With r2SCAN-L, we obtain for Al3GaP2As2 (space group Amm2) (-1.6% uniaxial strain along [100]) a computed band gap E_g of 1.4 eV.